Calculated properties

With RPBE on r2SCAN geometries, we obtain for vacancy-mediated migration of rhenium in NbAl3 intermetallic [I4/mmm] (starting from an Re_Al–V_Al pair, whose minimum-energy arrangement puts Re on the Nb sublattice) (remark: not checked against measurements; the host rearranges differently round the pair and the lone vacancy) a binding energy of the solute–vacancy pair (positive values mean binding) of 0.68 eV.
With LAK on r2SCAN geometries, we obtain for an O atom (bonded to 3 Ga; 3.16 Å from the defect) at an O vacancy (charge 0; the missing O was bonded to 3 Ga; nearest metals Ga at 1.5 Å, Ga at 1.6 Å, Ga at 2.3 Å, In at 3.5 Å and Ga at 3.7 Å) in amorphous In-Ga oxide (In:Ga = 1:5) (remark: such values missed their lab check; a learned potential made the glass) a nuclear quadrupole coupling constant C_Q of ¹⁷O of 4.40 MHz.
Calculations on Si-Si bond cleavage in SiH2(SiH3)-SiH3 (a cluster model of silicon) by HF2⁻ in aqueous solution (2 additional explicit waters, etchant concentration 1 mol/L, associative mechanism, alternative to the lowest-energy path located) with DLPNO-CCSD(T)/CBS//B3LYP-D4 plus ωB97M-V/SMD solvation (remark: this method missed its lab check) yield a Gibbs free energy barrier at 25 °C (largest rise from the reactants or any preceding minimum) of 120.6 kJ/mol.
With ωB97M-V/SMD//B3LYP-D4, we obtain for the first transition state in the aqueous cleavage of the Si-O bond of Si(OH)3-OB(OH)2 (a cluster model of borosilicate glass) by HO2⁻ (keeping its O-O bond) (3 further explicit waters, etchant at 1 mol/L, associative path; at this point: Si-O forms) a WBI of the Si–O bond to the leaving group of 0.59, an IAO charge on the central Si atom of 1.89 e, an IAO partial charge of the leaving oxygen atom of -0.89 e and a Si-O WBO (bond being formed) of 0.24.
Calculations on Mn solute in RhAl intermetallic [Pm-3m] (element-rich limits at μi = μi(pure element) or where a vacancy formation energy reaches zero, other compounds neglected) with DFT-r2SCAN (remark: this method missed its lab check) yield an equilibrium Ea for Al-vacancy-assisted diffusion from the ground-state site, Rh-rich of 2.68 eV and an Al-rich equilibrium activation enthalpy of diffusion via V_Al, with its most stable site as the zero of energy of 5.09 eV.
With r2SCAN+rVV10, we obtain for the band of the Mo-Cl stretch of Cl bonded to Mo (one mode per cell) at the reacting site after the step O-MoCl4* + AlEt3 → O-MoEtCl3* + AlEt2Cl (earlier: MoCl5 binds at O-H and loses Cl as HCl) on α-cristobalite SiO2(101) slab bearing 4.9 single silanols (≡Si-OH) per square nanometer of surface (cell area 1.6 nm²) (remark: such values missed their lab check in r2SCAN+rVV10; the product may have lower forms; less sure, as it couples to atoms that were held) an ω_harm of 416 cm^-1 and a harmonic wavenumber with deuterium substituted for hydrogen of 415 cm^-1.
Calculations on fluorine on the oxygen site paired with lanthanum on the hafnium site in ferroelectric orthorhombic HfO2 (charge -1, spin 1/2, on the O site with 3 Hf at a mean 2.10 Å, about C1 symmetry, nucleus: Hf with 6 O at 2.07 to 2.40 Å and 1 F at 2.15 Å, with the most spin) with PBEsol on HSE06 geometries (remark: this charge is never the stable one; the electron may be partly the host's own) yield a Voronoi spin population of the atom of 0.241 electrons.
With DFT-r2SCAN, we obtain for a Zn atom (bonded to 4 O; 2.45 Å from the defect) at two interstitial H from a split H2 (charge 0; as one H on metal and a hydroxyl; the metals nearest to either H are Zn at 1.6 Å, Zn at 2.5 Å, In at 2.6 Å, In at 2.6 Å and In at 2.8 Å) in amorphous indium gallium zinc oxide with an atomic ratio of In:Ga:Zn = 1:1:2 (remark: not checked against measurements; a learned potential made the glass; with the core hole its sign may differ) an initial-state chemical shift of the Zn 1s binding energy from its mean in the defect-free film of -0.01 eV and an initial-state chemical shift of the Zn 1s XPS binding energy from the same atom's defect-free value of 0.24 eV.